DFT results

amorphous form of InGaZnO4, O atom (bonded to 3 In; 3.61 Å from the defect) at an O vacancy (charge +2; the missing O was bonded to 2 In and 1 Ga; nearest metals Ga at 2.4 Å, In at 2.5 Å, In at 2.5 Å, Ga at 3.0 Å and Zn at 3.1 Å); DFT (r2SCAN) (remark: such values missed their lab check; a learned potential made the glass); C_Q(¹⁷O) 5.16 MHz; EFG tensor asymmetry 0.34